VAu6Cu [Pmmm] was studied in r2SCAN meta-GGA, where its density of states N(E) averaged over approximately E_F ± 0.4 eV equals 0.607 states/eV per atom and its largest local magnetic moment (spin contribution) equals 2.793 μB. Within r2SCAN+D3(BJ), Cl substituting for Se (site 1 of 4) in TaSe2 [P-6m2] (1 in 24) is found to have a density of states N(E) averaged over approximately E_F ± 0.4 eV of 0.619 states/eV per atom. Within r2SCAN+rVV10, MgMn2Cl6 [C2/m] (remark: not the ground state) is found to have a largest local magnetic moment (spin contribution) of 4.566 μB. The neutral H self-interstitial in LiH2SeI [Pmma] (40-atom cell) was studied in DD-RSH-CAM, where its calculated E_gap (HOMO-LUMO) equals 3.073 eV, its cell spin magnetic moment equals 1 μB and its largest local magnetic moment (spin contribution) equals 0.454 μB.